C8H7SbSe2 in P21 | r2SCAN+D3(BJ) | conduction-band effective mass: 0.62 m0
ordered AlTe0.5S0.5 in P4/mmm | PET-OMAD-S (machine-learned potential) | ΔH_f: -0.3 eV/atom